Simulation summary

| compound | space group | case | theory | remark | result |
|---|---|---|---|---|---|
| monoclinic Co2Ir | Cm | - | r2SCAN | - | volume 12.2 Å3/atom |
| hexagonal YAlCO | P63mc | - | r2SCAN | - | calculated density 4.47 g/cm3; energy relative to the most stable decomposition products 22 meV/atom; E_coh per atom 6.38 eV/atom |
| orthorhombic DyAsTe | Pnma | - | vdW-DF-cx | 4f levels left out | calculated band-gap energy 0.21 eV |
| Th5Sn4 | P63/mcm | - | r²SCAN+rVV10, from the optical spectrum | - | intraband plasma frequency 2.76 eV |
| CdSiP2 chalcopyrite | - | temperature: 300, mass of: Si, mass: 118.7 | Boltzmann equation in r²SCAN+rVV10, with Si's mass set to 118.7 | - | average lattice thermal conductivity at 300 K (BTE, r2SCAN) with the atomic mass of one element changed 18.31 W/(m K); r2SCAN Boltzmann-transport lattice thermal conductivity κ_l along the best-conducting direction at 300 K after mass substitution on one element 18.46 W/(m K); r2SCAN BTE phonon thermal conductivity κ_ph in the direction of poorest heat conduction at 300 K, with one element assigned a different mass 18.03 W/(m K); κ_L,max/κ_L,min at 300 K (r²SCAN, BTE, mass of one element modified) 1.02; direction-averaged κ_L at 300 K without isotope scattering (r2SCAN phonon BTE, modified atomic mass for one element) 19.00 W/(m K); mean relative phonon linewidth at 300 K (BTE, r2SCAN, one element's mass changed) 0.51 % |
| BiNbO4 | Pnna | - | harmonic phonons in HSE06 (as a correction to r²SCAN's) | - | average phonon frequency (HSE06) 337 cm^-1; HSE06 zero-point energy 62.6 meV/atom; lowest phonon frequency at cell-doubling wavevectors (HSE06, negative if imaginary) 28 cm^-1; highest HSE06 phonon frequency 908 cm^-1; ⟨F⟩_O (HSE06) 204 N/m; O-projected mean phonon frequency ⟨ω⟩ from HSE06 414 cm^-1 |
| hexagonal Hf5Sn3C (10-10) surface | P63/mcm | - | r2SCAN | - | work function φ 4.30 eV |
| monoclinic BaGa2As2 | P21/c | - | HSE06 | - | calculated band-gap energy 1.74 eV |